transition-state theory on optB88-vdW//r2SCAN+rVV10 run on bare amorphous HfO₂ substrate, reaction [C6H5N]H* + Ru(EtCp)2 → [C6H5N]Ru(EtCp)* + EtCpH (Ru(EtCp)2 = bis(ethylcyclopentadienyl)ruthenium) at a full inhibitor layer of aniline (bound by aniline → C6H6N* + H*; 1.7 per nm²), surface cell area 1.19 nm², p = 10 Pa (remark: not checked against measurements; crowded by its periodic images; one patch of a glass that a learned potential made; with estimated vibrations) finished: Arrhenius activation energy referenced to the adsorbed state at 250 °C = 3.12 eV, lg(k/s⁻¹) for the reaction starting from the adsorbed state, 250 °C = -16.2